DFT results

RPBE//rev-vdW-DF2 run on decomposition of chemisorbed or physisorbed CNH to surface-bound CN and H on Co/Si-terminated CoSi(100) (remark: not checked against measurements) finished: reaction energy with each species adsorbed separately = 0.50 eV